Simulation summary

## elementary step Al(CH3)2Cl* → Al(CH3)Cl* + CH3* over Al/Ni-terminated NiAl(110) at an iPr-dad precoverage of 1.2 per nm², 1.64 nm² cell, iPr-dad: 1,4-diisopropyl-1,4-diazabutadiene
RPBE//rev-vdW-DF2 results
remark: the clean surface's cell may differ in width
energy of the transition state less that on the clean surface, both relative to the gas: 0.55 eV

## reaction Ti(N(CH3)2)2Cl2* → Ti(N(CH3)2)Cl2* + N(CH3)2* on Al-terminated Al3Ti(110) precovered with 5.0 C2H5 per nm², 1.4 nm² surface supercell
rev-vdW-DF2 results
remark: this method missed its lab check on clean surfaces' barriers; the barrier may be too high, as the path starts above the reactants' lowest state; the saddle has no imaginary mode on a rigid slab; the program warned about an electronic state; the layer rearranges into a higher form than its reference, and a lower one may exist; it binds differently on the clean surface
energy of the transition state less that on the clean surface, both relative to the gas: 3.39 eV

## reaction SiH3CH3* → CH3* + SiH3* on Si-terminated IrSi(011) (axes b < a < c) precovered with 5.1 F per nm², 1.57 nm² surface supercell
rev-vdW-DF2 results
remark: this method missed its lab check on clean surfaces' barriers; the barrier may be too high, as the path starts above the reactants' lowest state; the surface itself rearranges; the layer rearranges into a higher form than its reference, and a lower one may exist; the clean surface's value is doubtful
energy of the transition state less that on the clean surface, both relative to the gas: 1.18 eV

## the reaction H2* + Cl* → HCl* + H* on Si-terminated PtSi(011) (axes b < a < c) precovered with 6.3 Cl per nm², 1.58 nm² cell
r2SCAN+rVV10//rev-vdW-DF2 results
remark: the same calculation in rev-vdW-DF2 missed its lab check on clean surfaces' barriers
energy of the transition state less that on the clean surface, both relative to the gas: 1.20 eV

## CH3OH* → CH3O* + H* on EtCp-precovered Rh(211) (1.7 EtCp/nm²), 1.78 nm² surface supercell
r2SCAN+rVV10//rev-vdW-DF2 results
remark: the same calculation in rev-vdW-DF2 missed its lab check on clean surfaces' barriers; the slab's lower magnetic state isn't used; the clean surface's cell may differ in width
energy of the transition state less that on the clean surface, both relative to the gas: 0.12 eV

## reaction Mo(CH2CHCH2)Cp(CO)2* + O* → Mo(CH2CHCH2)Cp(CO)* + CO2* on Mo(110) precovered with 4.6 O per nm², 1.75 nm² surface supercell
RPBE//rev-vdW-DF2 results
remark: the barrier may be too high, as the path starts above the reactants' lowest state; the clean surface's cell may differ in width
energy of the transition state less that on the clean surface, both relative to the gas: 1.55 eV

## loss of one H atom from adsorbed CH3CH2I to the Ru(0001) surface, leaving CH3CHI* and H*, at a chlorine precoverage of 5.9 atoms per nm², 1.02 nm² surface supercell
RPBE//rev-vdW-DF2 results
remark: the barrier may be too high, as the path starts above the reactants' lowest state; the clean surface's value is doubtful
energy of the transition state less that on the clean surface, both relative to the gas: 1.33 eV

## CH3CH2I(ads) → CH2CH2I(ads) + H(ads) on Me-amd-precovered (2.5 nm⁻²) Ir(111), 1.61 nm² cell, Me-amd: N,N'-dimethylacetamidinate
r2SCAN+rVV10//rev-vdW-DF2 results
remark: the same calculation in rev-vdW-DF2 missed its lab check on clean surfaces' barriers; the clean surface's cell may differ in width
energy of the transition state less that on the clean surface, both relative to the gas: 1.08 eV

## the reaction AlCl3* → AlCl2* + Cl* on Al-terminated RuAl(100) precovered with 11.2 CO per nm², 1.07 nm² cell
rev-vdW-DF2 results
remark: this method missed its lab check on clean surfaces' barriers; the saddle has no imaginary mode on a rigid slab; the layer rearranges into a higher form than its reference, and a lower one may exist; it binds differently on the clean surface; the clean surface's value is doubtful
energy of the transition state less that on the clean surface, both relative to the gas: 3.22 eV

## SiH3N(CH3)2* → SiH2N(CH3)2* + H* step on Si-terminated t-MoSi2(112) at a CO precoverage of 8.1 nm⁻², 1.24 nm² surface supercell
RPBE//rev-vdW-DF2 results
remark: the layer has a lower arrangement that the search missed; the surface itself rearranges; counts from the reactant's rearranged layer; the top may be too high, as its layer is in a higher form than the reactant's; may include a further rebuilding of the surface; only an estimate, as no saddle converged; it binds differently on the clean surface
energy of the transition state less that on the clean surface, both relative to the gas: 1.05 eV

## surface step Si2Cl6* → SiCl2SiCl3* + Cl* on the Ni termination of δ-Ni2Si(100) (cell axes b < a < c) covered beforehand with 1.9 CH2CHCH2 per nm², 1.05 nm² surface supercell
RPBE//rev-vdW-DF2 results
remark: the saddle is mainly another motion than the bond's breaking; the clean surface's value is doubtful
energy of the transition state less that on the clean surface, both relative to the gas: 0.64 eV

## surface reaction Si3H8* → SiH3SiH2SiH2* + H* over Si-terminated CoSi2(111) with a preadsorbed cyclopentadienyl density of 4.0 per nm², 1.49 nm² surface supercell
rev-vdW-DF2 results
remark: this method missed its lab check on clean surfaces' barriers; the layer has a lower arrangement that the search missed; the clean surface's cell may differ in width; the clean surface's value is doubtful
energy of the transition state less that on the clean surface, both relative to the gas: 0.87 eV

## the reaction Si2H6* → 2 SiH3* on Si-terminated Mo3Si(110) precovered with 3.7 N(CH3)2 per nm², 1.35 nm² cell
rev-vdW-DF2 results
remark: this method missed its lab check on clean surfaces' barriers; the layer rearranges into a higher form than its reference, and a lower one may exist; the search may have missed a lower arrangement of the layer; the clean surface's value is doubtful
energy of the transition state less that on the clean surface, both relative to the gas: 0.43 eV

## decomposition of SiH3CH3* to SiH2CH3* + H* over silicon-terminated NbSi2(10-12) with preadsorbed fluorine (16.3 atoms/nm²), 1.53 nm² surface supercell
RPBE//rev-vdW-DF2 results
remark: the layer has a lower arrangement that the search missed; the surface itself rearranges; the layer rearranges into a higher form than its reference, and a lower one may exist; may include a further rebuilding of the surface; it binds differently on the clean surface
energy of the transition state less that on the clean surface, both relative to the gas: 2.43 eV

## reaction AlCl3* → AlCl2* + Cl* on Al-terminated θ-CuAl2(001) precovered with 2.2 dmap per nm², 1.83 nm² cell, dmap: 1-dimethylamino-2-propoxide
optB88-vdW//rev-vdW-DF2 results
remark: the same calculation in rev-vdW-DF2 missed its lab check on clean surfaces' barriers; the layer rearranges into a higher form than its reference, and a lower one may exist; the clean surface's cell may differ in width
energy of the transition state less that on the clean surface, both relative to the gas: 0.03 eV

## reaction AlH(CH3)2* → AlH(CH3)* + CH3* on Al/Sc-terminated Al3Sc(111) precovered with 2.5 (MeCp) per nm², 2.03 nm² surface supercell
r2SCAN+rVV10//rev-vdW-DF2 results
remark: the same calculation in rev-vdW-DF2 missed its lab check on clean surfaces' barriers; the surface itself rearranges; may include a further rebuilding of the surface; the clean surface's cell may differ in width
energy of the transition state less that on the clean surface, both relative to the gas: 0.47 eV

## H loss from Si3H8* to form SiH3SiHSiH3* and H* on the Si-terminated (111) facet of C54-type TiSi2 already bearing 5.9 I adatoms per nm², 1.36 nm² surface supercell
optB88-vdW//rev-vdW-DF2 results
remark: the same calculation in rev-vdW-DF2 missed its lab check on clean surfaces' barriers; the layer has a lower arrangement that the search missed; it binds differently on the clean surface; the clean surface's value is doubtful
energy of the transition state less that on the clean surface, both relative to the gas: 1.33 eV

## reaction AlCl3* → AlCl2* + Cl* on Al-terminated γ-TiAl(110) precovered with 6.6 I per nm², 1.37 nm² surface supercell
RPBE//rev-vdW-DF2 results
remark: the barrier may be far too high, as the path may not begin at the reactant's lowest pose; the surface itself rearranges; may include a further rebuilding of the surface; it binds differently on the clean surface
energy of the transition state less that on the clean surface, both relative to the gas: 2.03 eV

## cleavage of adsorbed SiCl4 to adsorbed SiCl3 plus adsorbed Cl on Ni/Si-terminated NiSi(111) precovered to 1.9 dmap per nm², 1.54 nm² cell, dmap: 1-dimethylamino-2-propoxide
rev-vdW-DF2 results
remark: this method missed its lab check on clean surfaces' barriers; the layer has a lower arrangement that the search missed; DFT didn't follow the whole path; the clean surface's cell may differ in width
energy of the transition state less that on the clean surface, both relative to the gas: -0.18 eV

## the reaction Si3H8* → SiH3SiHSiH3* + H* on Ru/Si-terminated CsCl-type RuSi(110) precovered with 12.3 O per nm², 0.97 nm² cell
r2SCAN+rVV10//rev-vdW-DF2 results
remark: the same calculation in rev-vdW-DF2 missed its lab check on clean surfaces' barriers; the layer has a lower arrangement that the search missed; the barrier may be too high, as the path starts above the reactants' lowest state; the surface itself rearranges; counts from the reactant's rearranged layer; the top may be too high, as its layer is in a higher form than the reactant's; the search may have missed a lower arrangement of the layer; may include a further rebuilding of the surface; a lower path, on which other bonds change too, may exist; the clean surface was searched harder than the layer; it binds differently on the clean surface
energy of the transition state less that on the clean surface, both relative to the gas: 3.60 eV

## dissociation of adsorbed Ta(CH3)3Cl2 into adsorbed Ta(CH3)2Cl2 and CH3 on Al-terminated Al3Ta(110) with 17.2 preadsorbed H atoms per nm², 1.4 nm² surface supercell
r2SCAN+rVV10//rev-vdW-DF2 results
remark: the same calculation in rev-vdW-DF2 missed its lab check on clean surfaces' barriers; the surface itself rearranges; the layer rearranges into a higher form than its reference, and a lower one may exist; the search may have missed a lower arrangement of the layer; may include a further rebuilding of the surface; only an estimate, as no saddle converged; DFT didn't follow the whole path; the clean surface's value is doubtful; it binds differently on the clean surface
energy of the transition state less that on the clean surface, both relative to the gas: 0.40 eV

## Rh(CH2CHCH2)(CO)* → Rh(CH2CHCH2)* + CO* over RhSi(011) in the MnP structure type (b < a < c), Si-terminated, carrying 15.2 Si/nm², 1.58 nm² surface supercell
RPBE//rev-vdW-DF2 results
remark: the surface itself rearranges; the clean surface's value is doubtful
energy of the transition state less that on the clean surface, both relative to the gas: -0.74 eV